Computed values

We ran harmonic transition-state theory on rev-vdW-DF2 on Al(CH3)2Cl2* → Al(CH3)2Cl* + Cl* on the Al-terminated Ni2Al3(10-11) surface (remark: this method missed its lab check on barriers) and found that its 200 °C forward rate constant, log10(k/s⁻¹) is 11.0, its 300 °C forward rate constant, log10(k/s⁻¹) is 11.2, its 400 °C forward rate constant, log10(k/s⁻¹) is 11.4 and its log10 of the reverse rate coefficient in s⁻¹ per surface site at 300 °C, for unit coverages of the reacting species is 9.1.
We ran harmonic transition-state theory on r²SCAN+rVV10//rev-vdW-DF2 on the reaction Ir(hfac)(CO)2* + O* → Ir(CF3C(O)CC(CF3)O)(CO)2* + OH* on Ir(111) precovered with 5.0 O per nm² (1.61 nm² cell, hfac: hexafluoroacetylacetonate) (remark: the same calculation in rev-vdW-DF2 missed its lab check on clean surfaces' barriers; may be too fast, as any rise to the separated fragments isn't counted) and found that its log₁₀(k1/s⁻¹), forward step, per site with θ = 1 for each adsorbed reactant, T = 200 °C is -5.4, its log₁₀(k1/s⁻¹), forward step, per site with θ = 1 for each adsorbed reactant, T = 300 °C is -2.3 and its log₁₀(k1/s⁻¹), forward step, per site with θ = 1 for each adsorbed reactant, T = 400 °C is -0.1.
When the reaction of adsorbed Si2H6 with adsorbed bromine to form adsorbed SiH3SiH2 and adsorbed HBr on Mo/Si-terminated tetragonal MoSi2(110) is calculated with harmonic transition-state theory on rev-vdW-DF2 (remark: this method missed its lab check on barriers; an adsorbate has partly split), the log₁₀(k1/s⁻¹), forward step, per site with θ = 1 for each adsorbed reactant, T = 200 °C is 1.9, the log₁₀(k1/s⁻¹), forward step, per site with θ = 1 for each adsorbed reactant, T = 300 °C is 3.8, the log₁₀(k1/s⁻¹), forward step, per site with θ = 1 for each adsorbed reactant, T = 400 °C is 5.2 and the log10 of the reverse rate coefficient in s⁻¹ per surface site at 300 °C, for unit coverages of the reacting species is 11.5.
We ran harmonic transition-state theory on optB88-vdW//rev-vdW-DF2 on the loss of one N atom from adsorbed N2O to the Mo(110) surface, leaving NO* and N*, at a C6H6 precoverage of 1.7 per nm² (1.75 nm² cell) (remark: the same calculation in rev-vdW-DF2 missed its lab check on clean surfaces' barriers; an adsorbed state may be short-lived; it may split as it lands; the barrier may be too high, as the path starts above the reactants' lowest state; the layer rearranges into a higher form than its reference, and a lower one may exist; a lower path, on which other bonds change too, may exist) and found that its 200 °C forward rate constant, log10(k/s⁻¹) is 5.4, its 300 °C forward rate constant, log10(k/s⁻¹) is 6.8 and its 400 °C forward rate constant, log10(k/s⁻¹) is 7.8.
We ran harmonic transition-state theory on rev-vdW-DF2 on the reaction SiCl4* → SiCl3* + Cl* on Ru/Si-terminated CsCl-type RuSi(110) precovered with 3.1 PF3 per nm² (0.97 nm² cell) (remark: this method missed its lab check on clean surfaces' barriers; DFT didn't follow the whole path; may be too fast, as any rise to the separated fragments isn't counted) and found that its 200 °C forward rate constant, log10(k/s⁻¹) is 1.8, its 300 °C forward rate constant, log10(k/s⁻¹) is 3.6, its 400 °C forward rate constant, log10(k/s⁻¹) is 4.8 and its base-10 logarithm of the reaction probability per incident gas molecule at 300 °C, if not blocked by the layer is -8.6.
We ran harmonic transition-state theory on RPBE//rev-vdW-DF2 on the reaction Ru(cymene)(chd)* → Ru(chd)* + cymene* on Ru(0001) precovered with 3.8 NH per nm² (1.59 nm² cell, chd: 1,3-cyclohexadiene, cymene: p-cymene) (remark: DFT didn't follow the whole path; the saddle is mainly another motion than the bond's breaking; may be too fast, as any rise to the separated fragments isn't counted; the reactant is unbound in this method, so this means little) and found that its 200 °C forward rate constant, log10(k/s⁻¹) is -11.8, its 300 °C forward rate constant, log10(k/s⁻¹) is -7.6 and its 400 °C forward rate constant, log10(k/s⁻¹) is -4.6.
When the reaction Rh(acac)(cod)* → Rh(acac)* + cod* on Rh(111) precovered with 23.5 B per nm² (1.57 nm² cell, acac: acetylacetonate, cod: 1,5-cyclooctadiene) is calculated with harmonic transition-state theory on RPBE//rev-vdW-DF2 (remark: the surface itself rearranges; an adsorbed state may be short-lived; the layer has a lower arrangement that the search missed; the barrier may be far too high, as the path may not begin at the reactant's lowest pose; the layer rearranges into a higher form than its reference, and a lower one may exist; the search may have missed a lower arrangement of the layer; the path may rise further; only an estimate, as no saddle converged; may be too fast, as any rise to the separated fragments isn't counted), the 200 °C forward rate constant, log10(k/s⁻¹) is 8.6, the 300 °C forward rate constant, log10(k/s⁻¹) is 9.4 and the 400 °C forward rate constant, log10(k/s⁻¹) is 10.0.
When the reaction NO* → N* + O* on Al/Cu-terminated η2-CuAl(001) (axes b < c < a) is calculated with harmonic transition-state theory on rev-vdW-DF2 (remark: this method missed its lab check on barriers), the 200 °C forward rate constant, log10(k/s⁻¹) is 11.5, the 300 °C forward rate constant, log10(k/s⁻¹) is 11.8, the 400 °C forward rate constant, log10(k/s⁻¹) is 12.0 and the log10 of the reverse rate coefficient in s⁻¹ per surface site at 300 °C, for unit coverages of the reacting species is -9.8.
We ran harmonic transition-state theory on r²SCAN+rVV10//rev-vdW-DF2 on the reaction Al(CH3CH(CH2)CH3)(acac)* → Al(CH3CH(CH2)CH3)* + acac* on Al-terminated NiAl(100) (acac: acetylacetonate) (remark: the same calculation in rev-vdW-DF2 missed its lab check on barriers) and found that its 200 °C forward rate constant, log10(k/s⁻¹) is 1.5, its 300 °C forward rate constant, log10(k/s⁻¹) is 3.6, its 400 °C forward rate constant, log10(k/s⁻¹) is 5.1 and its log10 of the reverse rate coefficient in s⁻¹ per surface site at 300 °C, for unit coverages of the reacting species is 5.5.
When the reaction step from WF6* and Si(CH3)3* to WF5* and SiF(CH3)3* on the W(110) facet is calculated with harmonic transition-state theory on optB88-vdW//rev-vdW-DF2 (remark: the same calculation in rev-vdW-DF2 missed its lab check on barriers; an adsorbed state has a lower form, perhaps behind a barrier; the path may rise further; a lower path, on which other bonds change too, may exist; only an estimate, as no saddle converged; further bonds break past the saddle), the log₁₀(k1/s⁻¹), forward step, per site with θ = 1 for each adsorbed reactant, T = 200 °C is 6.9, the log₁₀(k1/s⁻¹), forward step, per site with θ = 1 for each adsorbed reactant, T = 300 °C is 8.0 and the log₁₀(k1/s⁻¹), forward step, per site with θ = 1 for each adsorbed reactant, T = 400 °C is 8.7.
When the reaction SiH4* → SiH3* + H* on Co/Si-terminated CoSi(100) precovered with 4.3 PF3 per nm² (1.17 nm² cell) is calculated with harmonic transition-state theory on rev-vdW-DF2 (remark: this method missed its lab check on clean surfaces' barriers), the 200 °C forward rate constant, log10(k/s⁻¹) is 12.0, the 300 °C forward rate constant, log10(k/s⁻¹) is 12.2, the 400 °C forward rate constant, log10(k/s⁻¹) is 12.3, the log10 of the reverse rate coefficient in s⁻¹ per surface site at 300 °C, for unit coverages of the reacting species is 11.3 and the base-10 logarithm of the reaction probability per incident gas molecule at 300 °C, if not blocked by the layer is 0.0.
When the reaction CH3CCHC* → CH2CCHC* + H* on Si-terminated HfSi(210) (axes b < c < a) is calculated with harmonic transition-state theory on RPBE//rev-vdW-DF2, the 200 °C forward rate constant, log10(k/s⁻¹) is 4.1, the 300 °C forward rate constant, log10(k/s⁻¹) is 5.7, the 400 °C forward rate constant, log10(k/s⁻¹) is 6.8 and the log10 of the reverse rate coefficient in s⁻¹ per surface site at 300 °C, for unit coverages of the reacting species is 8.1.